Calculated properties

With N12, we obtain for LuIn2BiTe4 (P2/m) a compression modulus of 31 GPa.
With PBEsol, we obtain for CaAgBi2 (P4/nmm) a ΔH_f of -0.4 eV atom⁻¹.
Calculations on Ti3Mo5 (Pbam) with PBEsol yield a computed energy gap of 0.0 eV.
Calculations on V2RhPd (P4/mmm) with HISS yield a computed energy gap of 0.0 eV.
Calculations on C2I4O2Pt2 (C2/c) (1 GPa) with DD-r2SCANH yield a computed energy gap of 2.9 eV.
Calculations on TaNbRh6 (P4/mmm) with PET-OMAD-S (machine-learned potential) yield a ΔH_f of -0.6 eV atom⁻¹.
Calculations on MgIn2SnO6 (P-6m2) with MACE-MPA-0 (machine-learned potential) yield an elastic stiffness coefficient c44 of 54.52 GPa and a ν_H of 0.400.
Calculations on InGa3NSb3 (P3m1) with PBEsol yield a N(E) within ~0.2 eV of E_F of 0.268 states/eV per atom.